At the HSE level, defect complex of an oxygen vacancy and an added nitrogen atom near the a-HfO2/a-SiO2 heterointerface (model 2) (0.3 Å into the a-HfO2 from interface 1) (remark: one site in one model; this method missed its lab check) shows an E(+1/0) − EV, with EV of amorphous HfO2 of 2.32 eV and an E(0/-1) − EV, with EV of amorphous HfO2 of 2.49 eV.

According to HSE, substitutional N on an O site near the amorphous HfO2/amorphous In3GaZn2O8 interface (distance to interface 1 = 0.5 Å, in a-HfO2, nearest neighbors 2 × Hf, 1 × In, 1 × Zn) (remark: one site in one model; includes a wider rearrangement of the stack; not converged with the cell's size; this method missed its lab check) has an E(+4/-1) − EV, with EV of amorphous HfO2 of 1.82 eV and a thermodynamic transition level (+4/-1), energy below the conduction band minimum of amorphous HfO2 of 3.74 eV.

According to HISS, interstitial O atom in the vicinity of the a-HfO2/a-Al2O3 interface (z = 3.1 Å into a-HfO2 (z = 0 at interface 1), bonding neighbors: q = +2, 2 Hf + 1 O, and q = -2, 3 Hf) (remark: one site in one model; includes a wider rearrangement of the stack; the defect moves or rebonds away from this site; not converged with the cell's size; the same calculation in HSE06 missed its lab check) has an E(+2/0) − EV, with EV of amorphous HfO2 of 1.21 eV and an E(0/-2) − EV, with EV of amorphous HfO2 of 2.02 eV.